{"compound": "MgPt₂SrTa", "space_group": "I4̄m2", "method": "r2SCAN", "ρλ product along [001] [10⁻¹⁶ Ω m²]": 15.87}
{"compound": "Co₂GeLaSi", "space_group": "I4mm", "method": "r2SCAN", "ρλ product along [001] [10⁻¹⁶ Ω m²]": 9.264}
{"compound": "Ge₂LaPt₂", "space_group": "I4/mmm", "method": "r2SCAN", "ρλ product along [001] [10⁻¹⁶ Ω m²]": 11.97}
{"compound": "Cu₂GeLa₂Si", "space_group": "P4mm", "system": "on the lattice of La2Ru2GeSi", "method": "r2SCAN", "ρλ product along [001] [10⁻¹⁶ Ω m²]": 124.3}
{"compound": "Cd3IrAu2", "space_group": "P4/mmm", "method": "PBEsol", "ρλ product along [001] [10⁻¹⁶ Ω m²]": 11.83}
{"compound": "Ag₅Pt", "space_group": "P4/mmm", "method": "PBEsol", "ρλ product along [001] [10⁻¹⁶ Ω m²]": 12.28, "relative energy vs. the P6̄2m polymorph [meV per atom]": -6.03}
{"compound": "Au₃Pt₂Sr", "space_group": "P6/mmm", "method": "r2SCAN", "ρλ product along [001] [10⁻¹⁶ Ω m²]": 14.16}
{"compound": "SrAlZn2Si2", "space_group": "P-3m1", "method": "PBEsol", "remark": "doubtful", "ρλ product along [001] [10⁻¹⁶ Ω m²]": 28.04}
{"compound": "MoCuAl4", "space_group": "I4/mmm", "system": "on the lattice of TiCuAl4", "method": "r2SCAN", "ρλ product along [001] [10⁻¹⁶ Ω m²]": 18.58}
{"compound": "NbNiSn", "space_group": "P6₃/mmc", "method": "r2SCAN", "ρλ product along [001] [10⁻¹⁶ Ω m²]": 13.44}
{"compound": "ZrW2B2", "space_group": "I4/mmm", "method": "PBEsol", "ρλ product along [001] [10⁻¹⁶ Ω m²]": 15.29}
{"compound": "NbSi₃Ti₂", "space_group": "P6̄m2", "system": "on the lattice of Ti2NbAl3", "method": "r2SCAN", "ρλ product along [001] [10⁻¹⁶ Ω m²]": 33.73}
{"compound": "PdZnZr₂", "space_group": "P4/mmm", "method": "r2SCAN", "ρλ product along [001] [10⁻¹⁶ Ω m²]": 9.218}
{"compound": "AgLiSi₂Sr", "space_group": "I4̄m2", "method": "r2SCAN", "ρλ product along [001] [10⁻¹⁶ Ω m²]": 13.24}
{"compound": "AgIr₂Mg₃", "space_group": "P4/mmm", "method": "r2SCAN", "ρλ product along [001] [10⁻¹⁶ Ω m²]": 14.50}
{"compound": "SnTe (tin telluride)", "space_group": "P4₂/mmc", "method": "r2SCAN", "ρλ product along [001] [10⁻¹⁶ Ω m²]": 10.24}
{"compound": "CuSn₂", "space_group": "R3̄m", "system": "on the lattice of AuSn2", "method": "PBEsol", "ρλ product along [001] [10⁻¹⁶ Ω m²]": 11.10}
{"compound": "Co₂Ge₂Y", "space_group": "I4/mmm", "method": "PBEsol", "ρλ product along [001] [10⁻¹⁶ Ω m²]": 10.27}
{"compound": "AgCu₃In₂", "space_group": "P3m1", "method": "r2SCAN", "ρλ product along [001] [10⁻¹⁶ Ω m²]": 9.644}
{"compound": "Ge₂MgRh₂Sr", "space_group": "P3̄m1", "method": "r2SCAN", "ρλ product along [001] [10⁻¹⁶ Ω m²]": 32.34}
{"compound": "Zr5Li", "space_group": "P4/mmm", "method": "PBEsol", "ρλ product along [001] [10⁻¹⁶ Ω m²]": 23.93, "Poisson's ratio from the Hill-averaged bulk and shear moduli": 0.279, "longitudinal wave velocity of the polycrystalline aggregate [km s⁻¹]": 4.086, "polycrystalline transverse sound velocity [km s⁻¹]": 2.262, "Debye temperature ΘD from the average sound velocity [K]": 270.0}
{"compound": "LuPt2Al3", "space_group": "P6/mmm", "method": "r2SCAN", "ρλ product along [001] [10⁻¹⁶ Ω m²]": 14.07}
{"compound": "AgCuZr₄", "space_group": "P4/mmm", "system": "on the lattice of Zr4AuAg", "method": "r2SCAN", "ρλ product along [001] [10⁻¹⁶ Ω m²]": 30.35}
{"compound": "BaNiSn₃", "space_group": "I4mm", "system": "on the lattice of SrNiSn3", "method": "PBEsol", "ρλ product along [001] [10⁻¹⁶ Ω m²]": 24.45}